Cs6Bi4O9 in P-1, triclinic; DFT-r2SCAN; modulus of rigidity (G): 8.4 GPa; modulus of elasticity: 22.2 GPa; Poisson's coefficient ν: 0.33; mass density: 6.05 g/cc; bulk modulus: 20.8 GPa; universal elastic anisotropy (AU): 1.1
Ti2NiPtCu2Al2 in P-4m2, tetragonal; DFT-r2SCAN; modulus of rigidity (G): 59.2 GPa; modulus of elasticity: 159 GPa; Poisson's coefficient ν: 0.35; mass density: 8.10 g/cc; bulk modulus: 172 GPa; universal elastic anisotropy (AU): 3.0
ZrTi2Pd in P4/mmm, tetragonal; DFT-r2SCAN; modulus of rigidity (G): 55.3 GPa; modulus of elasticity: 145 GPa; Poisson's coefficient ν: 0.31; mass density: 6.88 g/cc; bulk modulus: 125 GPa; universal elastic anisotropy (AU): 0.63
BaSrMg2In2 in P-3m1, trigonal; DFT-r2SCAN; modulus of rigidity (G): 22.0 GPa; modulus of elasticity: 52.9 GPa; Poisson's coefficient ν: 0.20; mass density: 4.23 g/cc; bulk modulus: 28.5 GPa; universal elastic anisotropy (AU): 0.52
Rh3Ir4 in I4/mmm, tetragonal; DFT-r2SCAN; modulus of rigidity (G): 206 GPa; modulus of elasticity: 514 GPa; Poisson's coefficient ν: 0.24; mass density: 18.3 g/cc; bulk modulus: 335 GPa; universal elastic anisotropy (AU): 0.19
Ta8Nb2Al in P-1; DFT-r2SCAN; modulus of rigidity (G): 51.6 GPa; modulus of elasticity: 142 GPa; Poisson's coefficient ν: 0.37; mass density: 14.1 g/cc; bulk modulus: 187 GPa; universal elastic anisotropy (AU): 0.47
6H-perovskite Ba3FeIr2O9; r²SCAN+U; modulus of rigidity (G): 58.8 GPa; modulus of elasticity: 154 GPa; Poisson's coefficient ν: 0.31; mass density: 8.13 g/cc; bulk modulus: 138 GPa; universal elastic anisotropy (AU): 0.32
Sr2Ga3 in Cmcm, orthorhombic; DFT-r2SCAN; modulus of rigidity (G): 27.7 GPa; modulus of elasticity: 67.3 GPa; Poisson's coefficient ν: 0.22; mass density: 4.58 g/cc; bulk modulus: 39.1 GPa; universal elastic anisotropy (AU): 0.15
HfNb2Mn3 in P4/mmm, tetragonal; DFT-r2SCAN; modulus of rigidity (G): 91.3 GPa; modulus of elasticity: 238 GPa; Poisson's coefficient ν: 0.30; mass density: 10 g/cc; bulk modulus: 201 GPa; universal elastic anisotropy (AU): 0.79
CaTaNbO6 in P-31c, trigonal; DFT-r2SCAN; modulus of rigidity (G): 53.7 GPa; modulus of elasticity: 139 GPa; Poisson's coefficient ν: 0.30; mass density: 5.70 g/cc; bulk modulus: 97.2 GPa; universal elastic anisotropy (AU): 1.2
C14H10BrNO2 in Cc, monoclinic; r²SCAN+rVV10; modulus of rigidity (G): 5.5 GPa; modulus of elasticity: 14.4 GPa; Poisson's coefficient ν: 0.30; mass density: 1.69 g/cc; bulk modulus: 11.9 GPa; universal elastic anisotropy (AU): 1.5
LaMg4Pd2 in P42/mnm, tetragonal; DFT-r2SCAN; modulus of rigidity (G): 24.8 GPa; modulus of elasticity: 65.6 GPa; Poisson's coefficient ν: 0.32; mass density: 4.99 g/cc; bulk modulus: 62.4 GPa; universal elastic anisotropy (AU): 0.33